DFT (PBE) predicts that NbMoCo₆ (P6̄m2, hexagonal) (under uniaxial strain of -2.25% in the [0001] direction, other dimensions fixed) (remark: doubtful) has a net magnetic moment μ of 0.09 μ_B/atom.

DFT-LDA predicts that Li3Pt (Fm-3m) has a density of states within about 0.2 eV of the Fermi energy of 0.289 states/eV per atom and a mean magnitude of the group velocity on the Fermi surface of 6.860 10⁵ m/s.

HSE06@PBE predicts that Ca2MgHgN2I2 (Cmm2) has a calculated direct gap Eg,dir of 1.911 eV.

DFT (PBE) gives NaInSe₂ (R3̄m, rhombohedral) a formation energy from the elements of -0.80 eV per atom.

DFT-LDA gives Cs2Ga2Br3Cl3 (Fmm2) a calculated energy band gap of 0.60 eV.

r2SCAN meta-GGA gives Pb₂ZrSnO₆ (P4mm, tetragonal) a crystal density of 8.430 g cm⁻³, a mean distance to the closest neighbouring atom of 2.141 Å, a lattice parameter a of 5.816 Å, a lattice parameter c of 4.194 Å and a mean Zr-site bond distance (CN = 6) of 2.092 Å.

PBE0@PBE gives alpha-platinum dioxide (P3̄m1, trigonal) ((0001) plane strained biaxially by +3.6%) a calculated direct gap Eg,dir of 3.757 eV.

DFT (PBEsol) predicts that MnNiP (P6̄2m, hexagonal) ((112̄0) plane strained biaxially by -0.8%) has an out-of-plane strain normal to (112̄0) of 0.769 %.

PET-OMat-S (machine-learned potential) gives Pt₃NiGe₂Si₂ (Pm, monoclinic) ((001) plane strained biaxially by +2.4%) a strain energy of 11.37 meV/atom and a mean in-plane stress (negative in compression) of 4.724 GPa.

DFT (PBEsol) predicts that K₅NaSe₃ (P6̄2m, hexagonal) has a calculated direct gap Eg,dir of 1.145 eV.

DFT (PBE) predicts that LaFe₄Al₈ (I4/mmm, tetragonal) has a highest spin magnetic moment among all atomic sites of 1.570 μB.

DFT (PBE) gives IrIn (Pm3̄m, cubic) ((001) plane strained biaxially by +2%) a lowest Γ-point phonon frequency excluding acoustic modes (imaginary reported as negative) of 142.6 1/cm.